## Na5Cl4Br (R-3m), neutral Cl vacancy (site 1 of 2), 30-atom simulation cell
PBEsol results
average nearest-neighbor outward relaxation at the defect site: -0.001 Å
greatest distance moved by any host atom: 0.004 Å

## MoGeSi (Pnma), neutral Si vacancy, 24-atom simulation cell
PBEsol results
average nearest-neighbor outward relaxation at the defect site: 0.010 Å
greatest distance moved by any host atom: 0.095 Å

## FePt2Hg (P4/mmm), neutral Fe vacancy, 32-atom cell
PBE results
average nearest-neighbor outward relaxation at the defect site: -0.044 Å
greatest distance moved by any host atom: 0.074 Å

## In3GaSe3S (P3m1), neutral Ga vacancy, 32-atom simulation cell
PBE+D3(BJ) results
average nearest-neighbor outward relaxation at the defect site: -0.528 Å
greatest distance moved by any host atom: 1.072 Å

## Ta3W4 (R3), neutral W-on-Ta antisite defect, 35-atom simulation cell
r2SCAN results
average nearest-neighbor outward relaxation at the defect site: -0.011 Å
greatest distance moved by any host atom: 0.028 Å

## MnFe7N2 (P4/mmm), neutral Mn vacancy, 40-atom simulation cell
PBE results
average nearest-neighbor outward relaxation at the defect site: -0.009 Å
greatest distance moved by any host atom: 0.022 Å

## molybdenum mononitride (P63/mmc), neutral N vacancy, 32-atom simulation cell
PBE results
average nearest-neighbor outward relaxation at the defect site: -0.004 Å
greatest distance moved by any host atom: 0.061 Å

## demicheleite-(I) (bismuth sulfide iodide), neutral I-on-Bi antisite defect, 24-atom simulation cell
r2SCAN+D3(BJ) results
average nearest-neighbor outward relaxation at the defect site: 0.120 Å
greatest distance moved by any host atom: 0.473 Å

## GeSi3O8 (C2), neutral Si vacancy (site 1 of 2), 24-atom cell
PBEsol results
average nearest-neighbor outward relaxation at the defect site: -0.243 Å
greatest distance moved by any host atom: 0.908 Å

## CsRbH2 (R-3m), neutral Rb-on-Cs antisite defect, 28-atom simulation cell
PBE results
average nearest-neighbor outward relaxation at the defect site: -0.091 Å
greatest distance moved by any host atom: 0.092 Å

## MoVS4 (P-6m2), neutral S vacancy (next to 3 Mo), 24-atom simulation cell
PBE+D3(BJ) results
average nearest-neighbor outward relaxation at the defect site: -0.021 Å
greatest distance moved by any host atom: 0.038 Å

## SbIn2As3 (P-6m2), neutral Sb vacancy, 24-atom simulation cell
LDA results
average nearest-neighbor outward relaxation at the defect site: 0.020 Å
greatest distance moved by any host atom: 0.158 Å

## Mg5Au (R32), neutral Au-on-Mg antisite defect (next to 3 Au and 9 Mg), 24-atom simulation cell
r2SCAN results
average nearest-neighbor outward relaxation at the defect site: -0.038 Å
greatest distance moved by any host atom: 0.284 Å

## VGe3 (Pm-3n), neutral vanadium vacancy, 32-atom simulation cell
PBE results
average nearest-neighbor outward relaxation at the defect site: 0.011 Å
greatest distance moved by any host atom: 0.013 Å

## Si6GeC5 (P31m), neutral Si-on-C antisite defect (site 1 of 2), 36-atom simulation cell
PBE results
average nearest-neighbor outward relaxation at the defect site: 0.265 Å
greatest distance moved by any host atom: 0.290 Å

## zinc-blende AlP (F-43m), neutral Al vacancy, 54-atom cell
r2SCAN results
average nearest-neighbor outward relaxation at the defect site: 0.017 Å
greatest distance moved by any host atom: 0.025 Å

## Sn4Ge7Si (P3m1), neutral Si-on-Ge antisite defect (site 7 of 7), 36-atom simulation cell
LDA results
average nearest-neighbor outward relaxation at the defect site: -0.033 Å
greatest distance moved by any host atom: 0.033 Å

## Ga2Al2PAs3 (P1), neutral As-on-P antisite defect, 32-atom simulation cell
PBEsol results
average nearest-neighbor outward relaxation at the defect site: 0.068 Å
greatest distance moved by any host atom: 0.072 Å

## A15 Nb3Pt (Pm-3n), neutral Pt-on-Nb antisite defect, 32-atom simulation cell
PBEsol results
average nearest-neighbor outward relaxation at the defect site: -0.005 Å
greatest distance moved by any host atom: 0.086 Å

## GeSn5N8 (F-43m), neutral N vacancy (next to 1 Ge and 3 Sn), 28-atom simulation cell
PBEsol results
average nearest-neighbor outward relaxation at the defect site: 0.016 Å
greatest distance moved by any host atom: 0.095 Å

## HgZnSSe (P3m1), neutral Se-on-S antisite defect, 36-atom simulation cell
PBEsol results
average nearest-neighbor outward relaxation at the defect site: 0.091 Å
greatest distance moved by any host atom: 0.091 Å

## tetragonal lead titanium oxide, neutral O vacancy (next to 2 Ti), biaxially strained by +2% in the (001) plane, cell of 40 atoms
PBEsol results
average nearest-neighbor outward relaxation at the defect site: 0.170 Å
greatest distance moved by any host atom: 0.174 Å

## HfZrMo4 (F-43m), neutral Mo-on-Hf antisite, 24-atom cell
PBE results
average nearest-neighbor outward relaxation at the defect site: -0.015 Å
greatest distance moved by any host atom: 0.018 Å

## PdTaNbS6 (Cm), neutral S vacancy (site 2 of 6), 27-atom cell
PBE+D3(BJ) results
average nearest-neighbor outward relaxation at the defect site: 0.098 Å
greatest distance moved by any host atom: 0.197 Å

## Pd6ZnHg (P-6m2), neutral Pd vacancy (site 1 of 2), 24-atom simulation cell
LDA results
average nearest-neighbor outward relaxation at the defect site: -0.033 Å
greatest distance moved by any host atom: 0.102 Å

## Ti2Mo2C3 (R3m), neutral Mo-on-Ti antisite defect (site 2 of 2), 28-atom simulation cell
PBEsol results
average nearest-neighbor outward relaxation at the defect site: 0.008 Å
greatest distance moved by any host atom: 0.028 Å

## Sc2AlN3 (P-3m1), neutral Sc-on-Al antisite, 24-atom cell
PBEsol results
average nearest-neighbor outward relaxation at the defect site: 0.063 Å
greatest distance moved by any host atom: 0.065 Å

## Mg3FeB8 (Cmmm), neutral Mg vacancy (site 1 of 2), 24-atom simulation cell
PBE results
average nearest-neighbor outward relaxation at the defect site: 0.047 Å
greatest distance moved by any host atom: 0.119 Å

## Ag3Cu3AlSn (Pm), neutral Al-on-Cu antisite (site 3 of 3), 32-atom cell
r2SCAN results
average nearest-neighbor outward relaxation at the defect site: 0.025 Å
greatest distance moved by any host atom: 0.191 Å

## WMoS2Se2 (P-6m2), neutral Mo-on-Se antisite defect, 24-atom simulation cell
rev-vdW-DF2 results
average nearest-neighbor outward relaxation at the defect site: -0.052 Å
greatest distance moved by any host atom: 0.061 Å

## GeSi2N4 (P21/m), neutral Si-on-Ge antisite defect, 28-atom simulation cell
PBE results
average nearest-neighbor outward relaxation at the defect site: -0.081 Å
greatest distance moved by any host atom: 0.090 Å

## TaWMo2S8 (P-6m2), neutral S vacancy (site 2 of 4), 36-atom cell
PBE+D3(BJ) results
average nearest-neighbor outward relaxation at the defect site: 0.007 Å
greatest distance moved by any host atom: 0.076 Å